Relaxed structures from a DFT study of the recoil ejection of F from the surface of fluorinated anatase TiO2(001), with 4.7 terminal F per nm²

They can include metastable forms, forms that only their symmetry keeps from distorting, and reference structures, such as a clean host or a free molecule. Many lattices were held, and may come from another functional. Learned potentials proposed many of the starting structures, and made any amorphous part.

A slab (12 F, 66 O and 36 Ti atoms), relaxed in r2SCAN with the first 57 atoms held:
114
Lattice="11.3252 0 0 0 11.3252 0 0 0 24.1" pbc="T T F"
F 3.768 4.335 2.008
F 7.544 4.325 2
F 11.319 4.337 2.009
F 3.769 6.906 2.008
F 7.546 6.896 2.016
F 11.319 6.907 2.008
O 3.77 1.609 2.82
O 7.545 1.607 2.821
O 11.318 1.609 2.819
O 3.769 9.633 2.819
O 7.543 9.63 2.817
O 11.322 9.633 2.818
Ti 3.769 3.296 3.407
Ti 7.545 3.295 3.405
Ti 11.319 3.296 3.407
Ti 3.769 7.946 3.407
Ti 7.545 7.944 3.408
Ti 11.32 7.946 3.406
Ti 3.769 11.283 3.59
Ti 7.544 11.28 3.59
Ti 11.319 11.283 3.589
O 1.882 3.5 3.858
O 5.658 3.503 3.857
O 9.432 3.503 3.857
O 1.882 7.74 3.858
O 5.657 7.74 3.858
O 9.433 7.743 3.859
O 1.882 11.284 3.949
O 5.657 11.283 3.949
O 9.432 11.28 3.949
O 3.77 3.715 5.383
O 7.545 3.715 5.383
O 11.32 3.714 5.383
O 3.77 7.529 5.384
O 7.545 7.529 5.384
O 11.32 7.528 5.384
O 3.769 11.283 5.504
O 7.545 11.282 5.504
O 11.319 11.285 5.504
Ti 1.884 3.74 5.813
Ti 5.659 3.74 5.813
Ti 9.433 3.74 5.813
Ti 1.882 7.504 5.814
Ti 5.657 7.505 5.814
Ti 9.433 7.505 5.813
Ti 1.882 11.285 5.899
Ti 5.657 11.286 5.899
Ti 9.432 11.286 5.899
O 1.883 5.622 6.229
O 5.657 5.622 6.229
O 9.433 5.622 6.229
O 1.882 1.847 6.27
O 5.657 1.847 6.27
O 9.431 1.847 6.27
O 1.881 9.396 6.271
O 5.657 9.396 6.271
O 9.433 9.396 6.272
O 1.869 3.743 7.823
O 5.66 3.742 7.821
O 9.443 3.743 7.823
O 1.869 7.508 7.863
O 5.66 7.508 7.861
O 9.442 7.508 7.863
O 1.868 11.284 7.876
O 5.66 11.284 7.874
O 9.442 11.284 7.876
Ti 1.879 1.867 8.216
Ti 5.658 1.867 8.214
Ti 9.434 1.867 8.216
Ti 1.881 5.633 8.278
Ti 5.658 5.632 8.275
Ti 9.431 5.634 8.28
Ti 1.88 9.381 8.319
Ti 5.658 9.381 8.314
Ti 9.432 9.381 8.32
O 3.767 1.854 8.613
O 7.548 1.855 8.615
O 11.319 1.854 8.623
O 3.767 5.597 8.704
O 7.547 5.598 8.708
O 11.319 5.598 8.718
O 3.767 9.421 8.746
O 7.548 9.42 8.75
O 11.318 9.42 8.763
O 1.883 1.866 10.185
O 5.657 1.867 10.176
O 9.431 1.867 10.186
O 5.657 5.43 10.235
O 1.886 5.437 10.25
O 9.428 5.438 10.253
O 1.886 9.58 10.304
O 5.657 9.587 10.285
O 9.428 9.58 10.308
Ti 3.771 1.86 10.539
Ti 7.543 1.861 10.54
Ti 11.32 1.86 10.547
Ti 3.773 5.215 10.696
Ti 7.54 5.215 10.701
Ti 11.32 5.217 10.702
Ti 3.773 9.822 10.751
Ti 7.54 9.823 10.755
Ti 11.319 9.822 10.758
O 3.782 0.201 11.308
O 7.529 0.201 11.31
O 11.322 0.201 11.318
O 3.781 3.526 11.298
O 7.53 3.526 11.302
O 11.322 3.528 11.304
F -0.001 6.278 12.101
F 3.816 6.273 12.095
F 7.499 6.272 12.103
F 0 8.833 12.208
F 3.817 8.837 12.202
F 7.498 8.84 12.21
